Calculated properties

With PBE, we obtain for Sr4Au4AsPBi2 (Imm2) (remark: doubtful: it includes the strain energy of another functional's geometry) an alloy formation enthalpy from the P-6m2 parent compounds Sr2Au2AsBi and Sr2Au2PBi of -1.390 meV/atom.